Computed values

SiO2 on the (001) surface of Si0.75Ge0.25 constrained in plane to the silicon lattice, Si atom (bonded to 1 O at 1.67 Å and 2 Si at 2.39 to 2.40 Å; 1.4 Å from the defect's centre; 0.6 Å into the Si0.75Ge0.25 from the interface) at an O vacancy (charge 0; 0.2 Å into the Si0.75Ge0.25 from the interface) in a stack / r2SCAN ΔSCF on HSE06 geometries (remark: atoms' shifts narrowly missed their lab check; one small model of the interface; the alloy is an ordered stand-in; the frozen core made Si's shifts 12% too large in test molecules) / core-level Si 2p binding-energy shift (relative to the same atom without the defect) -0.73 eV
polar orthorhombic (Pca21) Hf0.5Zr0.5O2 with Ga on 3.12% of the cation sites and F on 1.56% of the anion sites, stress-free cell, one SQS of composition Zr16Hf15GaO63F, uniform +P to -P reversal, polar ↔ spacer layers / DFT (PBEsol) (remark: not checked against measurements; another path to the same state is lower) / switching barrier 92.6 meV per formula unit
amorphous SiO2 with 4.1 OH per nm², band of the skeletal bend at CH bonded to two C (mixed with the C-C stretch of CH bonded to two C; skeletal bend at C bonded to two C and Si; the highest in wavenumber of 3 such; one mode per cell) at the reacting site after the step O-H* + SiPh(OMe)3 → O-SiPh(OMe)2* + MeOH, 1.5 nm² cell / r2SCAN+rVV10 (remark: such values missed their lab check in r2SCAN+rVV10; one small patch, and a learned potential made the glass; the product may have lower forms) / harmonic wavenumber 1015 cm-1 / harmonic wavenumber with D in place of H 971 cm-1
lithium interstitial in hydrogenated SiCN glass, 39 at.% hydrogen, Fermi level at the middle of the band gap / HSE06 on r2SCAN geometries (remark: not checked against measurements; the glass is a bond-switching model) / most stable charge state 1 e
O_i in a-In-Ga-O (In:Ga = 3:1), at a site where it rests at charge 0 as a peroxide ion, with O bonded to In at 2.12 Å, In at 2.13 Å, In at 2.63 Å, and O bonded to In at 2.16 Å, In at 2.41 Å, In at 2.54 Å / DD-PBE0 (remark: a learned potential made the glass; not checked against measurements, and a related check on crystals missed; a single hole may be bound too weakly; one site in one model) / transition level below conduction band (0/-1) 0.36 eV / transition level below conduction band (-1/-2) 1.32 eV / transition level above valence band (0/-1) 2.59 eV / transition level above valence band (-1/-2) 1.63 eV
gas-phase oxidative addition CoCp(CO) + NH3 → CoH(NH2)Cp(CO) / ωB97X-D3(BJ) / reaction entropy at 298 K and 1 bar -163.1 J/(mol K) / zero-point contribution to the reaction enthalpy 4.7 kJ/mol
gas-phase negative ion formation via e⁻ + CH2FCF3 → CF3CH2 + F⁻, parent molecule: 1,1,1,2-tetrafluoroethane / PBE0-D3(BJ)//ωB97X-D3(BJ) (remark: not checked against measurements) / thermochemical threshold energy at 0 K 1.36 eV
amorphous InGaZnO4, O atom (bonded to 1 In, 1 Ga and 1 Zn; 3.84 Å from the defect) at interstitial H (charge -1; as H on metal; nearest metals In at 1.8 Å, Zn at 2.0 Å, In at 2.2 Å, In at 2.7 Å and Zn at 2.8 Å) / r2SCAN meta-GGA (remark: not checked against measurements; a learned potential made the glass; usually not the lowest form at this charge; without the cell's charged background, about 0.2 eV higher per unit of positive charge; with the core hole its sign may differ) / initial-state O 1s binding-energy shift (relative to its element's mean in the defect-free film) -0.46 eV / initial-state O 1s binding-energy shift (relative to the same atom without the defect) 0.03 eV
Cl at the coincidence interface of Mo(110) with bcc Ta(110), one solute atom per 0.63 nm², matched at 9:8 surface cells, rotated by 19.5°, Ta strained by 1.1% and 1.1% / RPBE (remark: the same calculation in r2SCAN missed its lab check; an idealized interface, with no sites tried inside the Ta; an atom of the conductor has entered the other material) / Rice-Wang change in the work of separation per solute atom (negative if embrittling) (solute on the Mo fracture surface) -5.28 eV
clean (100) surface of TiN, reaction [C2H6N]* + MoCp2H2 → H* + [C2H6N]MoH(C5H5)2 (MoCp2H2 = bis(cyclopentadienyl)dihydridomolybdenum) at a full inhibitor layer of bis(dimethylamino)dimethylsilane (bound by SiMe2(NMe2)2 → SiC4H12N* + C2H6N*; 1.1 per nm²), in-plane cell area 1.78 nm² / optB88-vdW//r2SCAN+rVV10 (remark: not checked against measurements) / reaction energy (from the separated reactants to the separated products) 1.34 eV
2H-WSe2 in P63/mmc, Bi_Se defect, each chemical potential set to the energy per atom of the pure element / HSE06 hybrid DFT (remark: not checked against measurements) / formation energy with Fermi level in mid gap 2.29 eV / most stable charge with Fermi level in mid gap -1 e / formation energy with Fermi level at valence band top (charge 0) 2.79 eV / formation energy with Fermi level at valence band top (charge -1) 3.04 eV
the aqueous equilibrium [VO(O2)(OH)(H2O)2] ⇌ [VO(O2)(OH)2]⁻ + H2O + H⁺, ligand, in any protonation state: peroxide / r2SCAN-D4/SMD//B3LYP-D4 with 12 explicit outer waters (remark: the same calculation in ωB97M-V/SMD missed its lab check; the method's mean absolute error on like measurements is 2.6 log units) / pKa at 25 °C 1.4